Computed values

* SrCa$_{2}$ZnN (Pmmm), N-site C (C$_\text{N}$), 1 in 6: optPBE-vdW DOS within ~0.4 eV of E$_{F}$ 0.760 states/eV per atom
* TiNbGa$_{6}$ (P4/mmm), neutral Ti-on-Ga antisite defect (Ti$_\text{Ga}$) (next to 8 Ga and 4 Ti), 32-atom cell: DFT-HSE06 DOS within ~0.4 eV of E$_{F}$ 0.227 states/eV per atom